Calculated properties

Task: estimate the HISS result for N-doped amorphous Ga-Zn-O (one N_O, Ga:Zn = 1:1) (O site originally coordinated by Ga (1.80 Å) and two Zn (1.85 and 1.96 Å)) (remark: a learned potential made the glass; not checked against measurements, and a related check on crystals missed; one site in one model).
Answer: ΔE for filling V_O with ½N2 (q = 0 → -1, EF = E_CBM, negative if favorable) -0.11 eV and ΔE for filling V_O with ½N2 (q = +2 → -1, EF = E_CBM, negative if favorable) -2.38 eV

Q: What does r2SCAN ΔSCF give for C on As's site in cubic BAs in F-43m (charge -1, atom: As with 4 B at 2.06 to 2.14 Å, 3.3 Å from the defect) (remark: such values missed their lab check)?
A: The As 3d BE shift vs. pristine crystal is -0.49 eV, the initial-state As 3d binding-energy shift with respect to the pristine crystal is -0.47 eV and the ΔEB(As 3d) due to final-state effects (vs. the pristine host) is -0.02 eV.

Q: What does B3LYP-D4/C-PCM give for the third transition state in the aqueous cleavage of the Si-N bond of Si(NH2)(OH)2-NHSiH3 (a cluster model of silicon nitride) by F⁻ (3 further explicit waters, etchant at 1 mol/L, associative path; at this point: H transfer)?
A: The length of the Si–N bond to the leaving group is 2.105 Å and the magnitude of the imaginary vibrational frequency is 824 1/cm.

Q: What does r2SCAN-D4/SMD//B3LYP-D4 give for aqueous Si–N hydrolysis of the Si(NH2)2(OH)-NH2 cluster model of SiN_x with water as the attacking species (microsolvated by 3 additional waters, in pure water, associative channel, not the lowest located) (remark: this method missed its lab check; ωB97M-V's Si-N barriers are far below those from measured etch rates)?
A: The Gibbs energy of activation at 25 °C taken as the largest increase from the reactants or any preceding minimum is 43.9 kJ mol⁻¹.

Task: estimate the B2GP-PLYP-D3(BJ)//ωB97X-D3(BJ) result for the ionizing collision of an electron with a free MoO2Cl2(AsH3) molecule producing MoO2Cl(AsH3) + Cl⁺ + 2e (remark: not checked against measurements).
Answer: minimum energy thermochemically required for the reaction at 0 K 16.48 eV

Task: estimate the transition-state theory on r2SCAN+rVV10 result for the reaction [C6H13S]* + HfCl4 → Cl* + [C6H13S]HfCl3 at a full inhibitor layer of hexanethiol (bound by HexSH + OH* → C6H13S* + H2O; 4.2 per nm²) on OH-terminated amorphous HfO2 (6.7 OH nm⁻²) (in-plane cell area 1.19 nm², pressure of the gas 10 Pa) (remark: not checked against measurements; from a constrained structure, not a true saddle; in the adsorbed product the ligand only bridges to the surface; one patch of a glass that a learned potential made; other bonds change too; the separated products may be too high; the top may be a constrained point on the way into the layer; with estimated vibrations).
Answer: log10 of the net turnover frequency in s⁻¹ at 150 °C, neglecting competing reactions -4.3, log10 of the net turnover frequency in s⁻¹ at 250 °C, neglecting competing reactions -3.7 and log10 of the net turnover frequency in s⁻¹ at 350 °C, neglecting competing reactions -3.3

Q: What does rev-vdW-DF2//r2SCAN+rVV10 give for AlCl3 on alpha-cristobalite SiO2(101) bearing 4.9 surface NH2 groups per nm² (adsorbed as the whole molecule, 0.61 per square nanometre) (remark: not checked against measurements; counts from the monomer, though the vapour can be largely dimers; the surface is metastable, as it has a lower form)?
A: The adsorption energy (negative if bound) is -2.15 eV.

Task: estimate the r2SCAN on r2SCAN+rVV10 geometries result for an S atom (bonded to N and Si of the surface; accepting an H bond from N) of reacted atomic S (turned into H2NS (with NH2 from the slab, on Si)) on NH2- and NH-covered beta-phase Si3N4(0001) (6.0 and 6.0 per nm², respectively) (surface coverage 0.67 nm⁻²) (remark: other products may be lower).
Answer: ground-state Bader charge of S -0.38 e, Bader charge on core-ionised S, counting the hole's positive charge -0.13 e and gain in QTAIM electron population of the adsorbate due to the core hole (exaggerates the charge transfer) 0.74

Q: What does transition-state theory on optB88-vdW//r2SCAN+rVV10 give for H2O adsorbed on a full inhibitor layer of methoxytrimethylsilane (bound by SiMe3(OMe) → SiC4H11O* + ½ H2; 2.5 per nm²) on pristine Ru(0001) (in-plane cell area 1.57 nm², pressure of the gas 10 Pa) (remark: r2SCAN+rVV10 missed its lab check on layers' densities and losses; includes a rearrangement of the surface; some of the layer's molecules broke further as it was packed)?
A: The lg θeq for molecular adsorption at 250 °C, with no reactions considered is -9.3.

Q: What does r2SCAN+rVV10 on rescaled rev-vdW-DF2 geometries give for Al/Sc-terminated Al3Sc(111) with one outermost Al atom replaced by Ti (remark: the same calculation in rev-vdW-DF2 missed its lab check on pure metals; not fully relaxed; magnetic, but relaxed without spin)?
A: The Ti-for-Al substitution energy vs. solid titanium and aluminum is 1.02 eV and the segregation energy E_seg with respect to the same type of site at a depth of 4.9 Å (negative if this site is favoured) is 0.11 eV.

Q: What does rev-vdW-DF2 give for a cod adlayer on Rh(111) (1.57 nm² cell, cod: 1,5-cyclooctadiene) (remark: not checked against measurements; a forced packing, past saturation)?
A: The mean adsorption energy (per adsorbate, negative for favorable adsorption) at a surface density of 3.8 nm⁻² is -1.14 eV and the mean adsorption energy (per adsorbate, negative for favorable adsorption) at a surface density of 4.5 nm⁻² is -0.11 eV.

Q: What does r2SCAN+rVV10 give for a pseudomorphic Co overlayer on Ag(110) (3 atomic layers) (remark: two layers have merged into one denser, buckled layer)?
A: The surface work function is 4.73 eV, the shortest adlayer–Ag(substrate) interatomic distance, first adlayer is 2.67 Å, the Bader charge per atom in the first layer is 0.09 e, the magnitude of the Hirshfeld spin moment per top-layer atom is 2.05 μ_B and the Ed − EF of the surface layer is -1.98 eV.